When orthorhombic La$_2$InN$_3$ in Pnma is calculated with HSE06, on the structure from r²SCAN, the electronic permittivity in HSE06 is 7.69.